DFT results

[r²SCAN] CuDy3Se7Sn (P63, No. 173), evaluated at temperature T = 600 K: cubic force at classical thermal amplitudes (% of harmonic) = 26, 100 × τ_4ph⁻¹/τ_total⁻¹ for heat-carrying modes = 21, coherence contribution to lattice thermal conductivity in percent = 49
[r²SCAN+U] F6SiV (R-3, No. 148), evaluated at temperature T = 300 K: cubic force at classical thermal amplitudes (% of harmonic) = 14, 100 × τ_4ph⁻¹/τ_total⁻¹ for heat-carrying modes = 18, coherence contribution to lattice thermal conductivity in percent = 3